compound  system  theory  remark  result
breaking of the Si-N bond by HF2⁻(aq) in SiN_x modeled as the cluster Si(NHSiH3)2(OH)-NHSiH3  associative pathway, 3 additional explicit waters, etchant concentration 1 mol/L  r2SCAN-D4/SMD//B3LYP-D4  this method missed its lab check  relative Gibbs energy of the pre-reactive complex (25 °C, separated reactants as zero) 13.8 kJ/mol; Gibbs energy of activation Δ‡G for TS1 measured from the isolated reactants (formation of the Si-F bond, 25 °C) 47.2 kJ/mol; Gibbs energy change from the separated reactants to the first intermediate (adduct) at 25 °C 19.7 kJ/mol; free energy of the second transition state (2 hydrogen transfers) with respect to the isolated reactants at 25 °C 30.6 kJ/mol; Gibbs energy ΔG of the 2nd intermediate (addition complex) relative to the infinitely separated reactants at 25 °C -8.2 kJ/mol; free energy of the third transition state (Si-N bond breaking) with respect to the isolated reactants at 25 °C -1.0 kJ/mol
rupture by HF in an aqueous medium of the silicon-silicon bond in the Si(GeH3)2(OH)-SiH3 cluster used to model SiGe  associative pathway, 3 additional explicit waters, etchant concentration 1 mol/L  r2SCAN-D4/SMD//B3LYP-D4  this method missed its lab check  relative Gibbs energy of the pre-reactive complex (25 °C, separated reactants as zero) 15.8 kJ/mol; free energy of TS1 with respect to the isolated reactants at 25 °C (Si–F formation with 2 H transfers) 53.0 kJ/mol; free energy ΔG of the reaction intermediate referenced to infinitely separated reactants (adduct, 25 °C) 50.5 kJ/mol; Gibbs free energy change from the separate reactants to transition state 2 (Si–Si bond rupture with 2 H transfers) at 25 °C 97.3 kJ/mol; relative Gibbs energy of the post-reaction complex (25 °C, separated reactants as zero) -78.3 kJ/mol
the aqueous oxidation of the Si-Ge bond of SiH2(GeH3)-GeH3 (a cluster model of SiGe) by H2O2 with F⁻  3 further explicit waters, etchant at 1 mol/L, its parts already together, multistep oxidation  r2SCAN-D4/SMD//B3LYP-D4  this method missed its lab check  relative Gibbs energy of the pre-reactive complex (25 °C, separated reactants as zero) 23.9 kJ/mol; Gibbs energy of activation for TS1 measured from the separated reactants (Si-O formation and H transfer, 25 °C) 67.7 kJ/mol; free energy ΔG of the reaction intermediate referenced to infinitely separated reactants (adduct, 25 °C) 65.7 kJ/mol; relative Gibbs energy of TS2 at 25 °C (forming Ge–O, breaking Si–Ge and O–O, transferring H, separated reactants = 0) 70.6 kJ/mol; relative Gibbs energy of the post-reaction complex (25 °C, separated reactants as zero) -390.5 kJ/mol
Si–O bond scission in aqueous Si(OSiH3)F2-OSiH3, a molecular model of SiO2, by H2O with the aid of H3PO4  associative pathway, 3 additional explicit waters, etchant concentration 1 mol/L  LC-ωPBE-D3(BJ)/SMD//B3LYP-D4  this method missed its lab check  relative Gibbs energy of the pre-reactive complex (25 °C, separated reactants as zero) 19.2 kJ/mol; Gibbs energy of activation Δ‡G for TS1 measured from the isolated reactants (formation of the Si-O bond, 25 °C) 48.4 kJ/mol; Gibbs energy change from the separated reactants to the first intermediate (adduct) at 25 °C 42.4 kJ/mol; Gibbs energy ΔG of the 2nd intermediate (addition complex) relative to the infinitely separated reactants at 25 °C 44.4 kJ/mol; Gibbs free energy change for forming the third intermediate (adduct) from the isolated reactants at 25 °C 52.7 kJ/mol; relative Gibbs energy of the post-reaction complex (25 °C, separated reactants as zero) 35.7 kJ/mol
the aqueous cleavage of the Ge-Si bond of Ge(SiH3)(OH)2-SiH3 (a cluster model of SiGe) by HF2⁻  2 further explicit waters, etchant at 1 mol/L, associative path  PBE0-D3(BJ)/SMD//B3LYP-D4  this method missed its lab check  relative Gibbs energy of the pre-reactive complex (25 °C, separated reactants as zero) 13.8 kJ/mol; free energy of TS1 with respect to the isolated reactants at 25 °C (Ge–F formation with 3 H transfers) 56.8 kJ/mol; free energy ΔG of the reaction intermediate referenced to infinitely separated reactants (adduct, 25 °C) 41.2 kJ/mol; free energy at 25 °C of the transition state TS2 for Ge–Si cleavage with 2-fold H transfer relative to the reactants at infinite separation 134.5 kJ/mol; relative Gibbs energy of the post-reaction complex (25 °C, separated reactants as zero) -7.3 kJ/mol
HF-induced splitting of Si(CH3)(NH2)2-NHSiH3 (SiCN model cluster) at its Si–N bond under aqueous conditions  associative pathway, 3 additional explicit waters, etchant concentration 1 mol/L  r2SCAN-D4/SMD//B3LYP-D4  this method missed its lab check  relative Gibbs energy of the pre-reactive complex (25 °C, separated reactants as zero) -5.6 kJ/mol; Gibbs energy of activation Δ‡G for TS1 measured from the isolated reactants (formation of the Si-O bond, 25 °C) 22.7 kJ/mol; Gibbs energy change from the separated reactants to the first intermediate (adduct) at 25 °C -7.6 kJ/mol; free energy of the second transition state (2 hydrogen transfers) with respect to the isolated reactants at 25 °C 2.0 kJ/mol; Gibbs energy ΔG of the 2nd intermediate (addition complex) relative to the infinitely separated reactants at 25 °C -6.0 kJ/mol; Gibbs free energy of TS3 (2 H transfers) relative to the separated reactants at 25 °C -12.4 kJ/mol
breaking of the Si-N bond by H2PO4⁻(aq) in SiN_x modeled as the cluster Si(NHSiH3)2(OH)-NHSiH3  associative pathway, 3 additional explicit waters, etchant concentration 1 mol/L  ωB97M-V/C-PCM//B3LYP-D4  this method missed its lab check  relative Gibbs energy of the pre-reactive complex (25 °C, separated reactants as zero) 11.4 kJ/mol; Gibbs energy of activation for TS1 measured from the separated reactants (Si-O formation and H transfer, 25 °C) 55.2 kJ/mol; Gibbs energy change from the separated reactants to the first intermediate (adduct) at 25 °C 35.1 kJ/mol; Gibbs energy ΔG of the 2nd intermediate (addition complex) relative to the infinitely separated reactants at 25 °C 24.9 kJ/mol; Gibbs free energy change ΔG on going from the separated reactants to the second TS (Si–N scission) at 25 °C 26.6 kJ/mol; relative Gibbs energy of the post-reaction complex (25 °C, separated reactants as zero) -27.6 kJ/mol
oxidative reaction of the HO2⁻ ion with the Ge–Ge linkage of Ge(GeH3)2F–GeH3 (a molecular model of germanium) in aqueous medium  3 additional explicit water molecules, 1 M etchant, stepwise oxidation  r2SCAN-D4/SMD//B3LYP-D4  this method missed its lab check  relative Gibbs energy of the pre-reactive complex (25 °C, separated reactants as zero) 17.4 kJ/mol; free energy ΔG of the reaction intermediate referenced to infinitely separated reactants (adduct, 25 °C) -9.1 kJ/mol; ΔG(isolated reactants → TS2) at 25 °C (Ge-O forms while Ge-Ge and O-O break in TS2) 28.1 kJ/mol; relative Gibbs energy of the post-reaction complex (25 °C, separated reactants as zero) -363.0 kJ/mol
the aqueous cleavage of the Si-N bond of Si(NH2)2-NH in the ring Si(NH2)2NH(SiH2NH) (a cluster model of silicon nitride) by water  3 further explicit waters, in pure water, associative path  DLPNO-CCSD(T)/CBS//B3LYP-D4 plus ωB97M-V/SMD solvation  this method missed its lab check  relative Gibbs energy of the pre-reactive complex (25 °C, separated reactants as zero) 19.2 kJ/mol; Gibbs energy of activation for TS1 measured from the separated reactants (Si-O formation and H transfer, 25 °C) 83.3 kJ/mol; Gibbs energy change from the separated reactants to the first intermediate (adduct) at 25 °C -18.9 kJ/mol; Gibbs free energy change from the isolated reactants to the second transition state (hydrogen transfer) at 25 °C -2.7 kJ/mol; Gibbs energy ΔG of the 2nd intermediate (addition complex) relative to the infinitely separated reactants at 25 °C -11.6 kJ/mol; relative Gibbs energy of the post-reaction complex (25 °C, separated reactants as zero) -99.7 kJ/mol
F⁻-induced Si–N bond scission in Si(NHSiH3)F2-NHSiH3 (a cluster representing silicon nitride) in water  associative pathway, 3 additional explicit waters, etchant concentration 1 mol/L  ωB97M-V/C-PCM//B3LYP-D4  this method missed its lab check  relative Gibbs energy of the pre-reactive complex (25 °C, separated reactants as zero) 24.5 kJ/mol; Gibbs energy of activation for TS1 measured from the separated reactants (Si-O formation and H transfer, 25 °C) 42.8 kJ/mol; Gibbs energy change from the separated reactants to the first intermediate (adduct) at 25 °C 9.5 kJ/mol; free energy of the second transition state (2 hydrogen transfers) with respect to the isolated reactants at 25 °C 45.3 kJ/mol; Gibbs energy ΔG of the 2nd intermediate (addition complex) relative to the infinitely separated reactants at 25 °C 8.2 kJ/mol; Gibbs energy of the third activated complex (Si-F bond forming) minus the summed Gibbs energies of the individual reactants at 25 °C 44.5 kJ/mol
F⁻-induced Si–N bond scission in Si(NHSiH3)2(OH)-NHSiH3 (a cluster representing silicon nitride) in water  associative pathway, 3 additional explicit waters, etchant concentration 1 mol/L  r2SCAN-D4/SMD//B3LYP-D4  this method missed its lab check  relative Gibbs energy of the pre-reactive complex (25 °C, separated reactants as zero) 15.0 kJ/mol; Gibbs energy of activation Δ‡G for TS1 measured from the isolated reactants (formation of the Si-F bond, 25 °C) 43.2 kJ/mol; Gibbs energy change from the separated reactants to the first intermediate (adduct) at 25 °C 22.7 kJ/mol; Gibbs energy ΔG of the 2nd intermediate (addition complex) relative to the infinitely separated reactants at 25 °C 54.0 kJ/mol; relative Gibbs energy of the post-reaction complex (25 °C, separated reactants as zero) -2.3 kJ/mol
aqueous oxidation of the Si-Si bond of SiH-Si across the dimer of a nine-atom cage cut from Si(100) and capped with H (a cluster model of silicon) by HO2⁻  3 additional explicit water molecules, 1 M etchant, stepwise oxidation  PBE0-D3(BJ)/SMD//B3LYP-D4  this method missed its lab check  relative Gibbs energy of the pre-reactive complex (25 °C, separated reactants as zero) 22.9 kJ/mol; Gibbs energy of activation Δ‡G for TS1 measured from the isolated reactants (formation of the Si-O bond, 25 °C) 35.4 kJ/mol; Gibbs energy of the uncleaved intermediate referenced to infinitely separated reactants at 25 °C 21.3 kJ/mol; ΔG(isolated reactants → TS2) at 25 °C (Si-O forms while Si-Si and O-O break in TS2) 37.9 kJ/mol; relative Gibbs energy of the post-reaction complex (25 °C, separated reactants as zero) -460.9 kJ/mol
Si–C bond cleavage in SiF3-CH2SiH3 (SiC or SiCO cluster model) via acid hydrolysis with H3O⁺ in water  associative pathway, 3 additional explicit waters, etchant concentration 1 mol/L  LC-ωPBE-D3(BJ)/SMD//B3LYP-D4  this method missed its lab check; probably too high, as the hydronium must stay beside the bond  relative Gibbs energy of the pre-reactive complex (25 °C, separated reactants as zero) 39.5 kJ/mol; free energy ΔG of the reaction intermediate referenced to infinitely separated reactants (adduct, 25 °C) 66.8 kJ/mol; Gibbs energy of the second transition state relative to the separated reactants (Si-O forms, Si-C breaks and 3 H transfers, 25 °C) 180.9 kJ/mol; relative Gibbs energy of the post-reaction complex (25 °C, separated reactants as zero) -17.3 kJ/mol
the aqueous cleavage of the Ge-O bond of Ge(OH)3-OGeH3 (a cluster model of GeO2) by HF2⁻  3 further explicit waters, etchant at 1 mol/L, associative path  ωB97M-V/C-PCM//B3LYP-D4  this method missed its lab check  relative Gibbs energy of the pre-reactive complex (25 °C, separated reactants as zero) 15.2 kJ/mol; Gibbs energy of activation Δ‡G for TS1 measured from the isolated reactants (formation of the Ge-F bond, 25 °C) 34.6 kJ/mol; Gibbs energy change from the separated reactants to the first intermediate (adduct) at 25 °C 4.0 kJ/mol; Gibbs free energy change from the isolated reactants to the second transition state (hydrogen transfer) at 25 °C 22.5 kJ/mol; Gibbs energy ΔG of the 2nd intermediate (addition complex) relative to the infinitely separated reactants at 25 °C 11.0 kJ/mol; free energy of the third transition state (Ge-O bond breaking) with respect to the isolated reactants at 25 °C 21.3 kJ/mol
aqueous cleavage of the Si-O bond of C6H18O3Si3 (SMILES C[Si]1(C)O[Si](C)(C)[O:2][Si:1](C)(C)O1, between its mapped atoms) by acid hydrolysis with H3O⁺  associative pathway, 3 additional explicit waters, etchant concentration 1 mol/L  ωB97M-V/C-PCM//B3LYP-D4  this method missed its lab check; probably too high, as the hydronium must stay beside the bond  relative Gibbs energy of the pre-reactive complex (25 °C, separated reactants as zero) 42.4 kJ/mol; Gibbs energy of activation for TS1 measured from the separated reactants (Si-O formation and H transfer, 25 °C) 91.9 kJ/mol; Gibbs energy change from the separated reactants to the first intermediate (adduct) at 25 °C 86.2 kJ/mol; Gibbs energy ΔG of the 2nd intermediate (addition complex) relative to the infinitely separated reactants at 25 °C 85.2 kJ/mol; G(TS2) − G(separated reactants) for Si–O bond breaking with H transfer at 25 °C 87.1 kJ/mol; relative Gibbs energy of the post-reaction complex (25 °C, separated reactants as zero) 52.8 kJ/mol
aqueous cleavage of the Si-O bond of Si(CH=CH2)(OH)2-OSiH3 (a cluster model of a low-k film or a silane's monolayer) by HF  associative pathway, 3 additional explicit waters, etchant concentration 1 mol/L  LC-ωPBE-D3(BJ)/SMD//B3LYP-D4  this method missed its lab check  relative Gibbs energy of the pre-reactive complex (25 °C, separated reactants as zero) 19.5 kJ/mol; free energy of TS1 with respect to the isolated reactants at 25 °C (Si–F formation with 2 H transfers) 54.4 kJ/mol; Gibbs energy change from the separated reactants to the first intermediate (adduct) at 25 °C 49.5 kJ/mol; Gibbs energy ΔG of the 2nd intermediate (addition complex) relative to the infinitely separated reactants at 25 °C 45.5 kJ/mol; relative Gibbs energy of the post-reaction complex (25 °C, separated reactants as zero) 15.4 kJ/mol
the aqueous cleavage of the B-N bond of B(OH)2-NHB(NH2)2 (a cluster model of boron nitride) by water (helped by H3PO4)  3 further explicit waters, etchant at 1 mol/L, associative path  ωB97M-V/SMD//B3LYP-D4  this method missed its lab check  relative Gibbs energy of the pre-reactive complex (25 °C, separated reactants as zero) -5.1 kJ/mol; Gibbs energy of activation Δ‡G for TS1 measured from the isolated reactants (formation of the B-O bond, 25 °C) 39.9 kJ/mol; Gibbs energy change from the separated reactants to the first intermediate (adduct) at 25 °C 21.1 kJ/mol; Gibbs energy ΔG of the 2nd intermediate (addition complex) relative to the infinitely separated reactants at 25 °C 5.4 kJ/mol; free energy of the third transition state (B-N bond breaking) with respect to the isolated reactants at 25 °C 21.9 kJ/mol; relative Gibbs energy of the post-reaction complex (25 °C, separated reactants as zero) -25.5 kJ/mol
the aqueous cleavage of the Si-O bond of Si(OSiH3)(OH)2-OSiH3 (a cluster model of SiO2) by HF with H3O⁺  3 further explicit waters, etchant at 1 mol/L, its parts already together, associative path  ωB97M-V/SMD//B3LYP-D4  this method missed its lab check  relative Gibbs energy of the pre-reactive complex (25 °C, separated reactants as zero) 33.3 kJ/mol; free energy of TS1 with respect to the isolated reactants at 25 °C (Si–F formation with 3 H transfers) 67.7 kJ/mol; Gibbs energy change from the separated reactants to the first intermediate (adduct) at 25 °C 19.2 kJ/mol; Gibbs free energy change from the isolated reactants to the second transition state (hydrogen transfer) at 25 °C 53.8 kJ/mol; Gibbs energy ΔG of the 2nd intermediate (addition complex) relative to the infinitely separated reactants at 25 °C 45.9 kJ/mol; free energy of the H-transfer transition state TS3 relative to the isolated reactants at 25 °C 48.4 kJ/mol
Si–O bond-breaking step in the wet etching of SiO2 (modeled by the Si(OSiH3)2(OH)-OSiH3 cluster) by CH3COOH(aq)  associative pathway, 3 additional explicit waters, etchant concentration 1 mol/L  LC-ωPBE-D3(BJ)/SMD//B3LYP-D4  this method missed its lab check  relative Gibbs energy of the pre-reactive complex (25 °C, separated reactants as zero) 16.0 kJ/mol; Gibbs energy change from the separated reactants to the first intermediate (adduct) at 25 °C 78.0 kJ/mol; Gibbs energy ΔG of the 2nd intermediate (addition complex) relative to the infinitely separated reactants at 25 °C 72.1 kJ/mol; free energy of the third transition state (Si-O bond breaking) with respect to the isolated reactants at 25 °C 80.4 kJ/mol; relative Gibbs energy of the post-reaction complex (25 °C, separated reactants as zero) 56.1 kJ/mol
hydrolytic cleavage of Ge–H by liquid water in the Ge(SiH3)(OH)2–H cluster representing SiGe  3 additional explicit water molecules, pure water, associative mechanism  PBE0-D3(BJ)/SMD//B3LYP-D4  this method missed its lab check  relative Gibbs energy of the pre-reactive complex (25 °C, separated reactants as zero) 6.8 kJ/mol; free energy ΔG of the reaction intermediate referenced to infinitely separated reactants (adduct, 25 °C) 91.0 kJ/mol; ΔG‡ of TS2 (Ge–H scission with H transfer, 25 °C) measured from the separated reactants 127.4 kJ/mol; relative Gibbs energy of the post-reaction complex (25 °C, separated reactants as zero) -4.7 kJ/mol